Calculated properties

Mn3Fe3Co2Ni4 [P4mm] by DFT (r2SCAN) => epitaxial strain on MgAl2O4(001) (best simple symmetry-preserving lattice match) 0.90 %